Computed values

r²SCAN predicts that Fe3CoAl4 (Cmmm) has a B0 of 146 GPa.
r2SCAN+rVV10 gives the (001) facet of Po2V (C2/m) a surface formation energy of 0.20 J/m^2.
HSE06 predicts that BaF8O2V2 (P-1) has a computed smallest direct band-gap energy Eg,dir of 5.61 eV, a theoretical density of 2.56 g/cm3 and a decomposition energy ΔEd (compound minus competing phases) of 5 meV/atom.
r2SCAN with spin-orbit coupling, self-consistent gives BFe24P11 (P-62m) a self-consistent r2SCAN magnetocrystalline anisotropy constant K of 1.04 MJ/m³ and an E_MCA per magnetic atom (self-consistent r2SCAN+SOC) of 0.106 meV.
r²SCAN predicts that magnesium fluoride (I-42d) has a magnetic moment of 0.00 μB/atom.
r²SCAN predicts that BW4Y (I-4m2) has an average volume per atom of 16.3 A^3/atom.
rev-vdW-DF2 gives PoSeTe (P2_1/m) an E_form of 0.00 eV atom⁻¹.
r2SCAN+U predicts that Li2NiO2 (P-3m1) has a max. atomic moment of 1.69 μ_B, a saturation magnetic polarisation Js of 0.00 T and a min(E_non-FM) − EFM of -1 meV per magnetic atom.
r2SCAN+rVV10 gives AsAu2PZr (Pmm2) a theoretical density of 9.72 g/cm3, a decomposition energy ΔEd (compound minus competing phases) of 87 meV/atom, a cohesion energy of 4.59 eV atom⁻¹ and an electronic DOS g(EF) of 0.35 per eV per atom.
r2SCAN+rVV10 gives Sn2(PO4)F (P-1) a theoretical density of 4.61 g/cm3, a decomposition energy ΔEd (compound minus competing phases) of 17 meV/atom and a cohesion energy of 4.94 eV atom⁻¹.
r²SCAN gives FeGaGe2 (I4/mmm) a max. atomic moment of 2.24 μ_B, a saturation magnetic polarisation Js of 0.00 T, an unsigned degree of spin polarisation at EF of 0.00 % and a min(E_non-FM) − EFM of -103 meV per magnetic atom.
r²SCAN gives LiBeAlO3 (R3m) an E_form of -2.94 eV atom⁻¹.
r²SCAN predicts that LaMn2N3Ni (Immm) has a theoretical density of 6.95 g/cm3, a decomposition energy ΔEd (compound minus competing phases) of 41 meV/atom, a cohesion energy of 4.98 eV atom⁻¹ and an electronic DOS g(EF) of 0.22 per eV per atom.
r2SCAN+rVV10 gives hafnium oxynitrate (P2_1) an average volume per atom of 13.6 A^3/atom.
r²SCAN predicts that CrGeTi (P-62m) has an average volume per atom of 15.1 A^3/atom.
r²SCAN predicts that SrZrSi (P2/m) has a theoretical density of 3.97 g/cm3, a decomposition energy ΔEd (compound minus competing phases) of 79 meV/atom, a cohesion energy of 4.64 eV atom⁻¹ and an electronic DOS g(EF) of 0.42 per eV per atom.
r²SCAN gives the (210) facet of Mo8O12Sr (P4/mnc) a surface formation energy of 1.57 J/m^2.
r²SCAN predicts that Na3BP2O8 (C2/c) has a magnetic moment of 0.00 μB/atom.
G0W0@HSE06 with spin-orbit coupling predicts that Br2GeSr3 (Immm) has a signed inversion gap at the G0W0 level (negative when bands are inverted) of 0.75 eV, a G0W0 class margin of 0.75 eV and a lasting inversion energy from one-shot GW of 0.75 eV.
r²SCAN gives O15Sr4Tc5 (P4/m) an average volume per atom of 12.5 A^3/atom.
spin-polarised G0W0@HSE06 predicts that HgNiO2 (R-3m) (start: HSE06) has a separation between the conduction band edge and the lowest unoccupied d level in G₀W₀ starting from HSE06 of 3.00 eV.
r2SCAN+U+rVV10 gives Bi2Ni2O5 (P-1) an average volume per atom of 13.9 A^3/atom.
r²SCAN predicts that Al2CuMnRu (I4mm) (substrate: TiN(001)) has an epitaxial strain on TiN(001) (best simple match) of 1.7 %, an ε_misfit on TiN(001) (best match with symmetry retained) of 1.7 %, a lattice mismatch strain with TiN(001) for the best simple match that retains symmetry of 1.7 % and a smallest commensurate supercell area on TiN(001) with strain ≤ 2% of 9.00 Å².
r²SCAN gives CdMgSi (P6_3mc) a theoretical density of 4.42 g/cm3, a decomposition energy ΔEd (compound minus competing phases) of 170 meV/atom, a cohesion energy of 2.42 eV atom⁻¹ and an electronic DOS g(EF) of 0.13 per eV per atom.
r²SCAN predicts that Ga2NiTiV4 (P-4m2) has an average volume per atom of 13.7 A^3/atom.
r2SCAN+U+rVV10 gives Co5O7Te (P2_1) a theoretical density of 5.39 g/cm3 and a decomposition energy ΔEd (compound minus competing phases) of 56 meV/atom.
r2SCAN+U predicts that AlAsFe6O20Ti4 (C2) has a maximum altermagnetic spin splitting of 0.35 eV, an average AM spin splitting of 0.140 eV and an altermagnetic (AM) stabilisation energy ΔE = min(E_non-AM) − min(EAM) of 1.4 meV per magnetic atom.
r2SCAN+U gives O5VZn3 (P2_1) an average volume per atom of 11.1 A^3/atom.
derived from the RPA on the spins' coupling (on r2SCAN+U's orbitals) gives hohmannite (Fe2O(SO4)2·8H2O) (P-1) an energy gain of the best antiparallel spin arrangement over parallel alignment in the random phase approximation of 117 meV per magnetic atom.
r2SCAN+rVV10 predicts that the (01-1) facet of chalcanthite (CuSO4·5H2O) has an ionisation energy of 5.80 eV.
r²SCAN gives AlMgMn2 (Fm-3m) a max. atomic moment of 3.70 μ_B, a saturation magnetic polarisation Js of 1.34 T, an unsigned degree of spin polarisation at EF of 42 % and a min(E_non-FM) − EFM of 29 meV per magnetic atom.
r2SCAN+rVV10 gives CoInIrS4 (P4122) a max. atomic moment of 2.42 μ_B, a saturation magnetic polarisation Js of 0.00 T and a min(E_non-FM) − EFM of -19 meV per magnetic atom.